DFT results

ωB97M-V/SMD//B3LYP-D4 run on intermediate 2 of the aqueous Si(OSiH3)2F-OSiH3 + NH3 reaction (Si-O bond breaking, cluster model of SiO2), 3 further explicit waters, etchant at 1 mol/L, associative path; at this point: adduct finished: WBI of the Si–O bond to the leaving group = 0.56, net atomic charge of the silicon centre from intrinsic atomic orbitals = 1.84 e, intrinsic atomic orbital (IAO) charge of the departing oxygen = -0.99 e, WBI(Si–N, new bond) = 0.44
ωB97M-V/SMD//B3LYP-D4 run on third intermediate in the aqueous cleavage of the Si-O bond of Si(OH)2F-OSi(OH)3 (a cluster model of SiO2) by water (helped by H2SO4), 3 further explicit waters, etchant at 1 mol/L, its parts already together, associative path; at this point: adduct finished: WBI of the Si–O bond to the leaving group = 0.35, net atomic charge of the silicon centre from intrinsic atomic orbitals = 1.95 e, intrinsic atomic orbital (IAO) charge of the departing oxygen = -0.84 e
ωB97M-V/SMD//B3LYP-D4 run on first intermediate in the aqueous cleavage of the Si-O bond of Si(OH)2-O in the ring Si(OH)2O(SiH2O)2 (a cluster model of strained SiO2) by HF with H3O⁺, 3 further explicit waters, etchant at 1 mol/L, its parts already together, associative path; at this point: adduct finished: WBI of the Si–O bond to the leaving group = 0.51, net atomic charge of the silicon centre from intrinsic atomic orbitals = 1.92 e, intrinsic atomic orbital (IAO) charge of the departing oxygen = -1.00 e, WBI(Si–F, new bond) = 0.50
ωB97M-V/SMD//B3LYP-D4 run on third intermediate in the aqueous cleavage of the Si-O bond of SiF3-OSiH3 (a cluster model of SiO2) by water (helped by NH3), 3 further explicit waters, etchant at 1 mol/L, associative path; at this point: adduct finished: WBI of the Si–O bond to the leaving group = 0.55, net atomic charge of the silicon centre from intrinsic atomic orbitals = 1.94 e, intrinsic atomic orbital (IAO) charge of the departing oxygen = -1.01 e
ωB97M-V/SMD//B3LYP-D4 run on second intermediate in the aqueous cleavage of the Si-O bond of SiF2-O in the ring SiF2O(SiH2O)4 (a cluster model of SiO2) by water, 3 further explicit waters, in pure water, associative path; at this point: adduct finished: WBI of the Si–O bond to the leaving group = 0.61, net atomic charge of the silicon centre from intrinsic atomic orbitals = 1.94 e, intrinsic atomic orbital (IAO) charge of the departing oxygen = -0.99 e
ωB97M-V/SMD//B3LYP-D4 run on first transition state in the aqueous cleavage of the Si-O bond of Si(OSiH3)2(OH)-OSiH3 (a cluster model of SiO2) by two HF, 3 further explicit waters, etchant at 1 mol/L, its parts already together, associative path; at this point: Si-F forms finished: WBI of the Si–O bond to the leaving group = 0.60, net atomic charge of the silicon centre from intrinsic atomic orbitals = 1.90 e, intrinsic atomic orbital (IAO) charge of the departing oxygen = -1.01 e, Si-F Wiberg bond order (forming bond) = 0.26
ωB97M-V/SMD//B3LYP-D4 run on third intermediate in the aqueous cleavage of the Si-O bond of Si(OSiH3)F2-OSiH3 (a cluster model of SiO2) by H3PO4 with H3O⁺, 3 further explicit waters, etchant at 1 mol/L, its parts already together, associative path; at this point: adduct finished: WBI of the Si–O bond to the leaving group = 0.39, net atomic charge of the silicon centre from intrinsic atomic orbitals = 1.99 e, intrinsic atomic orbital (IAO) charge of the departing oxygen = -0.83 e
ωB97M-V/SMD//B3LYP-D4 run on intermediate species in Si–O bond rupture via HF attack on Si(OSiH3)2F-OSiH3 (a molecular model of SiO2) in aqueous medium, 3 further explicit waters, etchant at 1 mol/L, associative path; at this point: adduct finished: WBI of the Si–O bond to the leaving group = 0.65, net atomic charge of the silicon centre from intrinsic atomic orbitals = 1.94 e, intrinsic atomic orbital (IAO) charge of the departing oxygen = -0.99 e
ωB97M-V/SMD//B3LYP-D4 run on the fourth transition state in the aqueous cleavage of the Si-O bond of SiF3-OPO(OH)2 (a cluster model of phosphosilicate glass) by HF2⁻, 3 further explicit waters, etchant at 1 mol/L, associative path; at this point: Si-O breaks and H transfer finished: WBI of the Si–O bond to the leaving group = 0.58, net atomic charge of the silicon centre from intrinsic atomic orbitals = 2.04 e, intrinsic atomic orbital (IAO) charge of the departing oxygen = -0.98 e
ωB97M-V/SMD//B3LYP-D4 run on second intermediate in the aqueous cleavage of the Si-O bond of Si(OSi(OH)3)F2-OSi(OH)3 (a cluster model of SiO2) by HF with H3O⁺, 3 further explicit waters, etchant at 1 mol/L, its parts already together, associative path; at this point: adduct finished: WBI of the Si–O bond to the leaving group = 0.34, net atomic charge of the silicon centre from intrinsic atomic orbitals = 2.06 e, intrinsic atomic orbital (IAO) charge of the departing oxygen = -0.85 e
ωB97M-V/SMD//B3LYP-D4 run on sixth transition state in the aqueous cleavage of the Si-O bond of SiF3-OSi(NH2)3 (a cluster model of silicon oxynitride) by HF2⁻, 3 further explicit waters, etchant at 1 mol/L, associative path; at this point: 4 H transfers finished: WBI of the Si–O bond to the leaving group = 0.51, net atomic charge of the silicon centre from intrinsic atomic orbitals = 1.98 e, intrinsic atomic orbital (IAO) charge of the departing oxygen = -0.99 e
ωB97M-V/SMD//B3LYP-D4 run on second transition state in the aqueous cleavage of the Si-O bond of SiF2-O in the ring SiF2O(SiH2O)2 (a cluster model of strained SiO2) by water (helped by H3PO4), 3 further explicit waters, etchant at 1 mol/L, associative path; at this point: H transfer finished: WBI of the Si–O bond to the leaving group = 0.52, net atomic charge of the silicon centre from intrinsic atomic orbitals = 1.97 e, intrinsic atomic orbital (IAO) charge of the departing oxygen = -1.01 e